Compound	Space group	Case	Functional	Remark	Result
missing O atom near the interface of a GeO2 film on Ge(001)	-	0.8 Å on the Ge side of interface 2, site bonded to 2 Ge atoms	DFT-HSE06	one site in one model	net spin magnetic moment in charge state -1 1 Bohr magnetons; minimum germanium–germanium separation across the vacancy in the -1 charge state 2.68 Å; Hirshfeld spin population of the most spin-polarized atom, Ge, charge state -1 0.13 Bohr magnetons
the reaction Al(CH3)3F* → Al(CH3)3* + F* on W(110)	-	-	r²SCAN+rVV10//rev-vdW-DF2	the same calculation in rev-vdW-DF2 missed its lab check; a pose with a barely broken bond is lower; only an estimate, as no saddle converged; the top lies below the separated reactants or products	forward activation barrier from the adsorbed reactant -0.02 eV
Si solute at the Σ7(0001) twist GB in hcp Ru	-	substitutional solute on the Ru site, 0.75 atoms nm⁻²	LAK + Landauer transport	the same calculation in r2SCAN missed its lab check on pure metals' clean boundaries; may not be converged	segregation-induced change in GB specific resistance 0.010 fΩ m²; Sharvin-corrected specific resistance 0.643 fΩ m²; mean electron reflection probability 52.1 %; Landauer conductance per unit cross-sectional area 0.8103 ×10¹⁵ S/m²
amorphous In2O3	-	In atom (bonded to 7 O; 3.51 Å from the defect) at an O vacancy holding two H (charge 0; as two H on metals; the missing O was bonded to 4 In; nearest metals In at 2.1 Å, In at 2.4 Å, In at 2.7 Å, In at 2.8 Å and In at 3.5 Å)	HSE06 on r²SCAN geometries	such values missed their lab check, which had only other elements; a learned potential made the glass; includes a lasting rearrangement of the glass	¹¹⁵In quadrupolar coupling constant C_Q -55 MHz
tetragonal PbTiO3	P4mm	interstitial Mg	DD-RSH-CAM	a lower state may be missing; this method missed its lab check on levels	zero-phonon line for hole capture in charge state +1 2.69 eV; structural relaxation energy after a defect of charge +1 captures a hole 1.12 eV; average phonon energy ⟨ħω⟩ for hole trapping at a defect of charge +1 81 meV; lower bound on the electron–phonon coupling strength (Huang–Rhys S) for hole capture at defect charge +1 13.9; classical energy barrier for hole capture by multiphonon emission at charge +1 0.55 eV; Eem (radiative h⁺ capture, initial charge +1) 1.57 eV
KIn4	I4/mmm	r2SCAN structure	DFT-PBEsol	-	mean Fermi velocity vF 9.58 ×10⁵ m/s
HfO2 (tetragonal, P42/nmc) with [Y] = 6.25% of cation sites, compensating [V_O] = 1.56% of O sites and the dopants filling consecutive cation planes normal to the FE-phase b axis one by one	-	unstrained Hf30Y2O63 supercell	HSE06 on r²SCAN+rVV10 geometries	not checked against measurements; the tetragonal cell is distorted, and is tetragonal only on average	HOMO offset relative to the polar orthorhombic Pca2_1 phase, with levels aligned at the anions 0.03 eV; ΔE_CBM vs polar Pca21 phase (anion alignment) 0.96 eV
gas-phase reaction SiHMe(OEt)2 → Si(OEt)2 + CH4	-	-	r²SCAN-D4//PBE0-D3(BJ)	-	reaction enthalpy at 298 K 139.0 kJ/mol
WF6/β-Ga2O3(010) (clean surface)	-	adsorbed without dissociation, 0.73/nm²	r²SCAN+rVV10	the surface is metastable, as it has a lower form; at best metastable, as a reacted form is lower in r2SCAN+rVV10; a bond of the surface opens	shortest F-Ga bond length between adsorbate and surface 1.85 Å; shortest W-O bond length between adsorbate and surface 1.77 Å; largest-magnitude change in W-F bond length on adsorption (signed) 0.294 Å
4H-SiC	P63mc	interstitial Ag, in the lowest form on its migration path	DFT-PBEsol	a rival form or path lies close; not checked against measurements	lowest principal value of the elastic dipole tensor for q = +1, EF = E_VBM (positive = expansive) 20.7 eV; elastic dipole tensor, middle principal component, q = +1, EF at VBM, positive if the defect expands the lattice 28.2 eV; elastic dipole tensor, max. principal value (q = +1, EF at VBM, > 0 for expansion) 28.2 eV
isolated neutral Co–Ir diatomic system	-	zero of energy at infinitely separated atoms, lowest electronic state obtained	scalar-relativistic Hartree-Fock	not checked against measurements; lacks spin-orbit coupling, which matters here	E_int at R = 1.6 Å 11.43 eV; E_int at R = 1.8 Å 4.630 eV; E_int at R = 2 Å 1.542 eV
a-Si3N4 with an areal density of 4.3 per nm² for NH2 and 4.3 per nm² for NH	-	dicarbonyl(methylcyclopentadienyl)(nitrosyl)molybdenum adsorbed, A = 1.16 nm² per cell	rev-vdW-DF2//r²SCAN+rVV10	not checked against measurements; one patch of a glass that a learned potential made; the slab has a lower form	energy of molecular adsorption, with negative values meaning bound -0.76 eV
amorphous InGaZnO4 quenched at 270 K/ps	-	O atom (bonded to 1 Ga and 3 Zn; 3.25 Å from the defect) at an O vacancy holding one H (charge +1; as H on metal; the missing O was bonded to 2 In and 2 Zn; nearest metals In at 1.9 Å, In at 2.4 Å, Zn at 2.8 Å, Zn at 2.8 Å and Zn at 3.0 Å)	DFT-r2SCAN	not checked against measurements; a learned potential made the glass; without the cell's charged background, about 0.2 eV higher per unit of positive charge; with the core hole its sign may differ	O 1s XPS binding energy shift (initial-state approximation) referenced to the mean of all O sites in the defect-free film 0.30 eV; ΔEB(O 1s, initial state) with respect to the same site in the defect-free cell 0.07 eV
Al	Fm-3m	Si-O pair (Si on Al's site and interstitial O), 108-site supercell, 3.29 Å apart, sharing 2 host neighbours, O beside 4 Al	DFT-r2SCAN	-	closest O-Al contact 1.87 Å
gas-phase reaction S(NEtMe)2 → S(NHMe)(NEtMe) + C2H4	-	-	transition-state theory on CCSD(T)//PBE0-D3(BJ)	not checked against measurements	log10(k∞/s⁻¹) at 200 °C -18.1; log10(k∞/s⁻¹) at 300 °C -12.6; log10(k∞/s⁻¹) at 400 °C -8.7
otherwise H-covered Ge(001)-2×1, with its top layer of Si	-	band of the bend of H bonded to two Si (the lower in wavenumber of 2 such; one mode per cell) at the reacting site after the step Cl* + H* → HCl(g) (with both atoms from the first of two neighbouring top atoms that aren't dimerised (SiH-Cl and SiH-H); each site atom also has an outer H), 2.6 nm² cell	rev-vdW-DF2	the product may have lower forms	harmonic vibrational frequency 535 cm⁻¹
tetragonal (P42/nmc) HfO2 doped with 12.5 at.% Ce (cation basis)	-	σ = 0, single SQS configuration, Hf28Ce4O64	r²SCAN+rVV10	not checked against measurements; the tetragonal cell is distorted, and is tetragonal only on average	B_VRH 235 GPa; shear modulus (Voigt–Reuss–Hill average) 84 GPa
a free-standing (101) film of 5 cation layers cut from polar orthorhombic (Pca21) HfO2	-	polar axis c, bare	LDA on r²SCAN+rVV10 geometries	not checked against measurements; includes the effect of the field from its faces' net charge; it may have no barrier to the lower form; only metastable	surface excess energy per unit area relative to the parent crystal, averaged over both sides 2.252 J/m2; energy difference E − Em (m: bulk monoclinic P21/c phase) 1071.8 meV per cation
SiBr4–TiSi2(131) adsorption system (Strukturbericht C54 substrate, Si/Ti termination, Miller indices in the a < b < c setting)	-	-	rev-vdW-DF2	a pose with a barely broken bond is lower; some starts fell apart, so it may be short-lived	minimum adsorbate–surface Br–Ti distance 2.63 Å; longest intra-adsorbate Br-Si bond length 2.42 Å
GaN (gallium(III) nitride)	-	iron atom occupying a gallium lattice site (FeGa)	DFT-HSE06	a charge may not be stable; this method missed its lab check	q_max (stable charge states) 1 e
H3PO4-promoted aqueous-phase hydrolysis of the Si-O linkage in the Si(OH)F2-OSiH3 cluster representing SiO2	-	3 extra explicit H2O, [etchant] = 1 M, associative pathway	PBE0-D3(BJ)/SMD//B3LYP-D4	this method missed its lab check	overall free-energy barrier ΔG‡ (25 °C, largest climb from the reactants or any earlier minimum) 56.3 kJ/mol; log₁₀(k_TST/s⁻¹) per bond (25 °C, [etchant] = 1 M) 2.9
t-phase (P42/nmc) Hf0.5Zr0.5O2 with Al and Si dopants on 6.25% and 3.12% of the cation sites and compensating vacancies on 1.56% of the O sublattice	-	σ = 0, single SQS configuration, Zr15Hf14Al2SiO63	DFT-r2SCAN	not checked against measurements; the tetragonal cell is distorted, and is tetragonal only on average	pseudocubic short-axis length 5.050 Å; second-longest pseudocubic lattice parameter 5.072 Å; longest pseudocubic lattice constant 5.218 Å
defect complex V_O + 2 H near the heterointerface of an amorphous Al2O3 film on amorphous InGaZnO4	-	at a depth of 6.6 Å in amorphous InGaZnO4 from interface 2	HISS	one site in one model; a metastable level in HSE06; the passivant doesn't stay bonded at the defect; includes a wider rearrangement of the stack; the same calculation in HSE06 missed its lab check	Fermi level above the amorphous InGaZnO4 VBM at which charge states +3 and +2 have equal formation energy 2.22 eV
ferroelectric lithium tantalate	-	sodium atom occupying a tantalum lattice site (NaTa)	r²SCAN with HSE06 band edges	the host's gap is unsure; the carriers probably lie mostly on the host's atoms	(4+/3+) transition level above the valence band 1.19 eV; (4+/3+) transition level below the conduction band 4.24 eV; (-/2-) double acceptor level above the valence band 1.68 eV; (-/2-) double acceptor level below the conduction band 3.76 eV; (2-/4-) transition level above the valence band 1.71 eV; (2-/4-) transition level below the conduction band 3.72 eV
Al3Sc	Pm-3m	free-standing 0.71 nm thick (111) film, 3 atomic layers, with 3.5 N atoms/nm² adsorbed in an ordered layer on the top face	DFT-r2SCAN	not checked against measurements	E_ads per N atom (vs. ½ N2, negative = exothermic, ZPE excluded) -1.39 eV
decomposition of adsorbed Co(CO)(NO) to adsorbed Co(NO) and adsorbed CO on Co/Si-terminated CoSi2(110)	-	-	RPBE//rev-vdW-DF2	the surface itself rearranges; the saddle is mainly another motion than the bond's breaking	forward activation barrier from the adsorbed reactant 0.21 eV
gas-phase reaction PH2(OEt) → PH3 + MeCHO	-	-	PBE0-D3(BJ)	-	imaginary frequency of the transition state (absolute value) 1032 cm⁻¹; interatomic distance between carbon and hydrogen in the transition state, for the bond that breaks 1.307 Å; interatomic distance between phosphorus and oxygen in the transition state, for the bond that breaks 1.996 Å; P-H distance of the forming bond at the TS 1.595 Å
the bcc Mo(110) / 3.6 Si atoms per nm² / bcc Mo(110) junction	-	listed from the bottom up, close-packed rows parallel	r²SCAN + Landauer transport	this method missed its lab check on sharp joins of pure metals; an idealized interface	Sharvin-corrected specific resistance 0.558 fΩ m²; mean electron reflection probability 39.2 %; Landauer conductance per unit cross-sectional area 0.7033 ×10¹⁵ S/m²
O vacancy that has trapped two H in amorphous In–Ga oxide of composition In:Ga = 2:1	-	8 sites able to capture electrons sampled, EF − E_CBM = 0	DD-PBE0	a learned potential made the glass; not checked against measurements	percentage of sites whose stable charge state is +2 100 %
Zn/Ti co-doped zinc-blende GaN (8.33% Zn and 8.33% Ti, as fractions of cation sites)	-	σ = 0, single SQS configuration, Ga40Zn4Ti4N48	DFT-r2SCAN	not checked against measurements	unit-cell parameter a 4.515 Å
fluorinated w-ZnO(0001) slab (bridging F: 5.6 nm⁻²) with 5.5 HF nm⁻² adsorbed	-	surface area of 1.08 nm² per cell	r²SCAN+rVV10	a rebuilt layer, which a real surface needn't reach; the polar slab has an unscreened field	Bader charge state (average net charge) of newly added F attached to 3 Zn -0.79 e; mean F-Zn bond length for added fluorine bonded to 3 Zn 2.107 Å
a vacancy of Pt in free-standing monolayer 1T-PtSe2	-	-	DFT-HSE06	depends on the cell's size; a hybrid suits the metal reservoir poorly; not checked against measurements	zero-charge defect formation energy, bulk fcc platinum reservoir 3.83 eV; E_f (q = 0, Pt-rich) 3.83 eV; E_f (q = 0, Se-rich) 2.28 eV